Calculated properties

Compound; Case; Method; Isotropic ¹³C hyperfine coupling constant [MHz]; Anisotropic ¹³C HFC A_aniso (A∥ = A_iso + 2A_aniso) [MHz]; Spin density integrated over the atom's Voronoi cell [electrons]; Atomic s spin population ρ_s (PAW sphere) [electrons]; PAW-sphere p spin population of the atom [electrons]
4H-SiC; As incorporated on the Si sublattice paired with the Si vacancy, 4H polytype, charge -2, spin 1/2, on the quasi-cubic site of Si and the quasi-cubic site of Si, about C1 symmetry, nucleus: C with 3 Si at 1.83 to 1.84 Å, with the most spin; HSE06 hybrid DFT; 115; 58.9; 0.677; 0.027; 0.335